Simulation summary

α-cristobalite SiO₂(101) with a single-silanol density of 4.9 nm⁻², band of the bend of CH bonded to two C and Ru (the 7th highest in wavenumber of 8 such; one mode per cell) at the reacting site after the step Ru(chd)(CO)3 → Ru(chd)(CO)2* + CO (chd = 1,3-cyclohexadiene), cell area 1.6 nm² by r²SCAN+rVV10 (remark: not checked against measurements; the product may have lower forms) -> infrared intensity I_⊥ (per cell, field perpendicular to the surface plane) 19 km/mol